Computed values

At the r²SCAN+rVV10 level, La5Ag (space group P4/mmm) (+2% biaxial strain in the (110) plane) shows a density of states within about 0.2 eV of the Fermi energy of 1.376 states/eV per atom, a strain energy of 3.322 meV per atom and an average in-plane stress (σ_xx + σ_yy)/2 (tensile > 0) of 0.708 GPa.